When hexagonal Sc1 Ti3 in P63/mmc is calculated with DFT (r2SCAN), the formation energy is 0.1 eV/atom. When monoclinic Na1 Nb5 O15 Rb4 in Pm is calculated with HSEsol, the formation energy is -2.6 eV/atom. We ran DFT (r2SCAN) on cubic Al2 C1 Nb3 in P4132 and found that its formation energy is -0.6 eV/atom. We ran DFT (r2SCAN) on orthorhombic C1 Zn1 Zr2 in Cmcm and found that its formation energy is -0.7 eV/atom. We ran DFT (r2SCAN) on Li2Mn3O7 in P-1 and found that its formation energy is -2.1 eV/atom. We ran DFT (r2SCAN) on orthorhombic B6 Ca1 W2 in Immm and found that its formation energy is -0.4 eV/atom. We ran r²SCAN+rVV10 on Y6CoBi2 in Imm2 and found that its formation energy is -0.6 eV/atom. When Pd2AsSe in P-6m2 is calculated with r²SCAN+rVV10, the formation energy is -0.3 eV/atom.